{"formula": "CsLi5Sb2", "sg": "R-3m", "xc": "r2SCAN meta-GGA", "E_f [eV atom⁻¹]": -0.68}
{"formula": "CdZnOF2", "sg": "R3m", "xc": "rev-vdW-DF2", "E_f [eV atom⁻¹]": -1.82}
{"formula": "K2MgCl4", "sg": "I4/mmm", "xc": "optB86b-vdW", "E_f [eV atom⁻¹]": -2.15}
{"formula": "Ca7GeN6", "sg": "Pbcn", "xc": "r2SCAN meta-GGA", "E_f [eV atom⁻¹]": -0.98}